[r2SCAN+SOC] tetragonal BaWS4 (I41/a, no. 88): electron effective mass = 1.43 electron masses
[HSE06 hybrid DFT] monoclinic K2SnHfSe4 (P2/m, no. 10), shear strain of +2.25% between the [100] and [010] directions: computed smallest direct gap = 0.789 eV
[HSE06 hybrid DFT] Ca2SnF8 (C2/m), +0.75% shear strain between [010] and [001]: computed band gap = 7.08 eV
[r2SCAN+D3(BJ)] hexagonal Cs3BS3 (P63/m, no. 176): electron effective mass = 0.70 electron masses
[rVV10] monoclinic ZrTi2SnS8 (P2/m, no. 10), biaxially strained by -0.75% in the (001) plane: density of states within about 0.4 eV of the Fermi level = 0.161 states/eV per atom, energy relative to the unstrained cell = 1.031 meV/atom, mean in-plane stress, positive in tension = -1.090 GPa
[HISS] orthorhombic LaBr2I (Cmcm, no. 63) (remark: doubtful: it relaxed to a cell whose proportions differ from the given one's by over 8%): hole mass (harmonic mean over directions) = 0.937 m_e, shear modulus (Hill average) = 6.71 GPa, Young's modulus (Hill average) = 16.55 GPa, Poisson's ratio (Hill average) = 0.234, longitudinal speed of sound in a polycrystal = 1.991 km/s, transverse speed of sound in a polycrystal = 1.173 km/s
[r2SCAN meta-GGA] monoclinic Y3LuSb2Te2 (Cm, no. 8): density = 6.680 g/cm³, mean distance to the nearest neighbour = 3.034 Å, lattice constant a = 14.47 Å, lattice constant b = 4.354 Å, lattice constant c = 7.536 Å, β of the conventional cell = 99.96 °
[r2SCAN meta-GGA] BaIr2Cu (R3m), -2.4% biaxial strain in the (0001) plane: strain normal to the (0001) plane = 1.003 %
[DFT-LDA] orthorhombic CsO (Cmce, no. 64), uniaxially strained by +2.25% along [010], zero transverse strain: energy relative to the unstrained cell = 1.537 meV/atom, uniaxial stress, positive in tension = 1.088 GPa
[MACE-MPA-0+D3(BJ) (machine-learned potential)] rhombohedral MgCdZn3S5 (R3m, no. 160): volume = 21.2 Å³ per atom
[optB88-vdW] rhombohedral CdAt2 (R-3m, no. 166), under 2 GPa pressure: volume = 37.4 Å³ per atom
[DFT (PBEsol)] triclinic Ca4AsP11 (P1, no. 1), biaxially strained by -2% in the (100) plane (remark: doubtful): static dielectric constant = 21.0
[r2SCAN meta-GGA] rhombohedral Mg2Pb2SnS5 (R3m, no. 160), under 1 GPa pressure: change in volume = -1.470 %
[r2SCAN meta-GGA] MgBeSi2As4 (I-4): formation energy = -0.32 eV per atom
[HSE06 hybrid DFT] Na2LaAgI6 (P-3m1): electron effective mass = 0.52 electron masses
[MACE-MPA-0 (machine-learned potential)] tetragonal Ag3CuCl4 (I-42m, no. 121) (remark: without LO-TO splitting): highest zone-center phonon = 215 cm⁻¹
[BEEF-vdW] orthorhombic Mo2RhNi (Pmmm, no. 47) (remark: without LO-TO splitting): highest zone-center phonon = 233 cm⁻¹
[DFT (PBEsol)] YLaInSn (F-43m): lowest optical phonon at the zone centre (negative if imaginary) = 104.6 cm⁻¹
[PET-MAD-S 1.6 (machine-learned potential)] alpha′-Ag3In (Pm-3m, no. 221), shear strain of +3.6% between the [110] and [001] directions: lowest optical phonon at the zone centre (negative if imaginary) = 90.44 cm⁻¹
[optB86b-vdW] Ta6Te3S (Amm2), -3% uniaxial strain along [010], other dimensions held: density of states within about 0.2 eV of the Fermi level = 0.602 states/eV per atom
[HSE06 hybrid DFT] tetragonal YNi2GeAs (I4mm, no. 107), in the unit cell of YNi2GeP: density of states within about 0.2 eV of the Fermi level = 0.312 states/eV per atom
[MACE-MPA-0+D3(BJ) (machine-learned potential)] α-B (R-3m), -2.4% biaxial strain in the (0001) plane: energy relative to the unstrained cell = 12.48 meV/atom, mean in-plane stress, positive in tension = -12.47 GPa
[r2SCAN meta-GGA] orthorhombic BaSr5Si2O10 (Fmm2, no. 42), (001) plane strained biaxially by -3.6%, remaining dimensions unchanged (remark: without LO-TO splitting): highest zone-center phonon = 978 cm⁻¹
[HSE06 hybrid DFT] CaAuZn2Pb (I4mm): formation energy = -0.34 eV per atom